DFT results

Hf on Al's site in α-Al2O3 [R-3c] (charge -1) was studied in DFT-PBEsol, where its distance from Hf to O (the 3 nearest O) equals 2.01 Å, its stretching force constant between Hf and O (the 3 nearest O) equals 13.2 eV/Å², its distance from Hf to O (the 4th to 6th nearest O) equals 2.21 Å and its stretching force constant between Hf and O (the 4th to 6th nearest O) equals 4.3 eV/Å².